| formula | space group | theory | elastic tensor component C44 [GPa] | Poisson's ratio (Hill) | polycrystalline P-wave velocity [km/s] | transverse acoustic velocity vT in polycrystalline form [km/s] | θD^el [K] |
|---|---|---|---|---|---|---|---|
| As2Li3Y | No. 164 | PBEsol | 50.32 | 0.172 | 5.408 | 3.404 | 433.9 |